tetragonal Ru2Al3 in No. 139 / r2SCAN meta-GGA / width of the clear window above the lowest plasmon: 0.00 eV / width of the hyperbolic range of photon energy: 0.50 eV / chroma C*: 3 / lightness L*: 70 / redness a*: -1 / yellowness b*: 3
orthorhombic CaAc2Te3 in No. 71 / r2SCAN+rVV10 / width of the clear window above the lowest plasmon: 0.28 eV / width of the hyperbolic range of photon energy: 0.00 eV / chroma C*: 15 / lightness L*: 36 / redness a*: 4 / yellowness b*: -14
3R-tantalum(IV) selenide in No. 160 / r2SCAN+rVV10 / width of the clear window above the lowest plasmon: 0.54 eV / width of the hyperbolic range of photon energy: 0.24 eV / chroma C*: 4 / lightness L*: 62 / redness a*: 1 / yellowness b*: -4
orthorhombic KTlCl in No. 63 / r2SCAN+rVV10 / width of the clear window above the lowest plasmon: 0.14 eV / width of the hyperbolic range of photon energy: 2.30 eV / chroma C*: 14 / lightness L*: 76 / redness a*: 4 / yellowness b*: 14
TaO2 in I41/amd / r2SCAN meta-GGA / width of the clear window above the lowest plasmon: 1.64 eV / width of the hyperbolic range of photon energy: 1.47 eV / chroma C*: 28 / lightness L*: 86 / redness a*: -10 / yellowness b*: 26
ZrHCl2 in Cmcm / r2SCAN meta-GGA / width of the clear window above the lowest plasmon: 0.92 eV / width of the hyperbolic range of photon energy: 1.92 eV / chroma C*: 37 / lightness L*: 53 / redness a*: 20 / yellowness b*: 30
tetragonal Lu4SeS4 in No. 87 / r2SCAN meta-GGA / width of the clear window above the lowest plasmon: 0.68 eV / width of the hyperbolic range of photon energy: 0.00 eV / chroma C*: 42 / lightness L*: 39 / redness a*: 41 / yellowness b*: -7
tetragonal Li6AlSn in No. 123 / r2SCAN meta-GGA / width of the clear window above the lowest plasmon: 0.05 eV / width of the hyperbolic range of photon energy: 0.00 eV / chroma C*: 49 / lightness L*: 69 / redness a*: 47 / yellowness b*: 11
hexagonal TlTaS2 in No. 187 / r2SCAN meta-GGA / width of the clear window above the lowest plasmon: 0.00 eV / width of the hyperbolic range of photon energy: 0.19 eV / chroma C*: 8 / lightness L*: 61 / redness a*: 8 / yellowness b*: -1
rhombohedral KNiSe2 in No. 166 / r2SCAN meta-GGA / width of the clear window above the lowest plasmon: 0.00 eV / width of the hyperbolic range of photon energy: 0.21 eV / chroma C*: 12 / lightness L*: 70 / redness a*: -6 / yellowness b*: 11
orthorhombic NaB2P2 in No. 25 / r2SCAN meta-GGA / width of the clear window above the lowest plasmon: 0.24 eV / width of the hyperbolic range of photon energy: 1.07 eV / chroma C*: 54 / lightness L*: 52 / redness a*: 52 / yellowness b*: 15
trigonal K3NaB3N3 in No. 143 / r2SCAN meta-GGA / width of the clear window above the lowest plasmon: 2.39 eV / width of the hyperbolic range of photon energy: 0.28 eV / chroma C*: 10 / lightness L*: 95 / redness a*: -1 / yellowness b*: 10